First-principles data

Calculations on monoclinic La6SiAs2S3 (space group No. 12) with r2SCAN+rVV10 yield a shear modulus of elasticity of 43.8 GPa, a modulus of elasticity in tension of 110 GPa, a Poisson's coefficient ν of 0.26, a ρ of 5.55 g/cm3, a bulk modulus of elasticity of 75.0 GPa and a universal elastic anisotropy index of 1.1.
With r²SCAN, we obtain for tetragonal Er2Ni2Sn (space group No. 127) an Er 5d PDOS per atom integrated over occupied states of 2.3, an occupied Er 5d band centre relative to E_F of -2.45 eV, a Ni 3d PDOS per atom integrated over occupied states of 8.9, an occupied Ni 3d band centre relative to E_F of -1.80 eV, a Sn 5s PDOS per atom integrated over occupied states of 1.3 and an occupied Sn 5s band centre relative to E_F of -7.92 eV.
With r²SCAN, we obtain for rhombohedral Rb2NpIr3O12 (space group No. 166) an EFG V_zz (Rb) of 0.32 ×10²¹ V/m², an EFG asymmetry (Rb) of 0.73, a Rb quadrupolar coupling magnitude of 1.04 MHz and a Rb NQR frequency ν_NQR (highest line) of 0.566 MHz.
Calculations on monoclinic KNa2TlCl4 (space group No. 10) with HSE yield a calculated energy gap of 4.50 eV.